DFT results

r2SCAN ΔSCF on r2SCAN+rVV10 geometries gives a surface Zr atom (bonded to 6 O, and to N of the adsorbate; 1.0 Å below the adsorbate-free surface's top heavy atom) beside intact adsorbed SiMe2(NMe2)2 on clean (-111)-oriented monoclinic ZrO2 surface (coverage = 0.75/nm2) (remark: its lab check passed, but had no case like this; less sure for a transition metal in a compound) an E_B(Zr 3d5/2) − E_B(substrate Zr 3d5/2) of 0.16 eV, an initial-state contribution to the substrate-referenced zirconium 3d5/2 binding-energy shift of 0.19 eV and a final-state component of the Zr 3d5/2 CLS (referenced to the substrate line) of -0.03 eV.